Simulation summary

- Sc₄AsS₃ in I4/mmm, No. 139: MACE-MPA-0 (machine-learned potential) incompressibility 101 GPa
- Sc3C in R-3c: SevenNet-l3i5 (machine-learned potential) incompressibility 81 GPa
- Mn3Si in Fm-3m: MACE-MPA-0 (machine-learned potential) incompressibility 161 GPa
- TiMo₆Cr in Cmmm, No. 65: DFT (PBEsol) incompressibility 257 GPa
- PbMgSeTe in Pmn2₁, No. 31: PET-OMat-S (machine-learned potential) incompressibility 23 GPa
- WIr₇ in Fm-3m, No. 225: PET-OMat-S (machine-learned potential) incompressibility 345 GPa
- Cu₅Ni₇ in P3m1, No. 156: PET-OMat-S (machine-learned potential) incompressibility 180 GPa
- KSrSb in P4/nmm, No. 129: DFT (PBEsol) incompressibility 16 GPa